First-principles data

compound & case & method & remark & result \\
\hline
anatase TiO$_2$ supercell of 8 formula units with 1 Ti replaced by Nd and 1 H added interstitially & lowest arrangement found, stress-free, space group P1, the ideal anatase cell's axes a ≤ b, single domain at 0 K and fixed strain & r²SCAN+rVV10 with PBEsol's Born charges and ε∞ & this method missed its lab check; the cell is polar, so this may be a frozen ferroelectric's response & secant permittivity along a between ±1 MV/cm 49.0; ΔP$_a$ at E = 1 MV/cm (stiffer polarity) 4.19 μC/cm2; volumetric energy density on charging to 1 MV cm⁻¹ in the dielectrically stiffer sense along a 2.05 J/cm³; P(1 MV/cm) − P(0) along a in the softer sense 4.30 μC/cm2; stored energy density at 1 MV/cm along a (softer field polarity) 2.11 J/cm³ \\
anatase TiO$_2$ supercell of 8 formula units with 1 Ti replaced by Y and 1 H added interstitially & lowest arrangement found, stress-free, space group P1, the ideal anatase cell's axes a ≤ b, single domain at 0 K and fixed strain & DFT (LDA) & the same calculation in r2SCAN+rVV10 missed its lab check; the cell is polar, so this may be a frozen ferroelectric's response & b-axis large-signal dielectric constant κ for a ±1 MV/cm field swing 43.5; P$_{ind}$ along b (E = 1 MV/cm, stiffer sense) 3.72 μC/cm2; stored energy density U under an electric field of 1 MV/cm in the less polarizable sense along b 1.83 J/cm³; field-induced polarization at 1 MV/cm along b in the softer sense 3.81 μC/cm2; energy stored per unit volume in a 1 MV/cm field along the softer of the ±b directions 1.89 J/cm³ \\
perovskite SrHfO3 with 1 Mg for Hf and 2 Nb for Hf in 8 formula units & lowest arrangement found, stress-free, space group P-1, pseudocubic axes a ≤ b ≤ c, single domain at 0 K and fixed strain & DFT (LDA) & not checked against measurements & b-axis large-signal dielectric constant κ for a ±1 MV/cm field swing 35.8; change in polarization along b on applying 1 MV/cm 3.08 μC/cm2; volumetric capacitive energy density at 1 MV cm⁻¹ along b 1.54 J/cm³ \\
anatase TiO2 with 1 Sn for Ti in 8 formula units & (001) film at 0% biaxial strain, space group P-42m, the ideal anatase cell's axes a ≤ b, single domain at 0 K and fixed strain & r²SCAN+rVV10 with PBEsol's Born charges and ε∞ & this method missed its lab check & out-of-plane dielectric constant between fields of ±1 MV/cm 23.8; P(1 MV/cm) − P(0) along the film normal 2.02 μC/cm2; energy-storage density W at 1 MV/cm normal to the film 1.01 J/cm³ \\